Computed values

| Formula | Symmetry | System | Theory | Remark | Result |
|---|---|---|---|---|---|
| ordered GeSb₂S₁.₅Te₂.₅ | Cm, No. 8 | aluminum-for-germanium substitution (site 2 of 2), 1/6 substitution | r2SCAN+rVV10 | doubtful: the moment doesn't fit the electron count, so bands are partly filled on this k-mesh | net spin moment of the cell 0.778 μB; largest spin moment on one atom 0.145 μB |
| HfCoGe (hafnium cobalt germanide) | Pnma, No. 62 | - | r2SCAN | - | density of states within about 0.4 eV of the Fermi level 0.654 states/eV per atom |